DFT results

## TiHSeCl (R3m)
r2SCAN+rVV10 results
avg. Bader vol. (Ti): 8.7 Å³
avg. Bader vol. (H): 4.8 Å³
avg. Bader vol. (Se): 26.0 Å³
avg. Bader vol. (Cl): 23.4 Å³

## Ta2Nb3Mo (Cmmm)
r²SCAN results
avg. Bader vol. (Ta): 18.6 Å³
avg. Bader vol. (Nb): 16.5 Å³
avg. Bader vol. (Mo): 18.8 Å³

## La2NiZnC (P4/mmm)
r²SCAN results
avg. Bader vol. (La): 23.6 Å³
avg. Bader vol. (Ni): 17.8 Å³
avg. Bader vol. (Zn): 27.2 Å³
avg. Bader vol. (C): 13.6 Å³

## Ca2Mg5Au3 (Cmc2_1)
r²SCAN results
avg. Bader vol. (Ca): 15.0 Å³
avg. Bader vol. (Mg): 10.2 Å³
avg. Bader vol. (Au): 47.9 Å³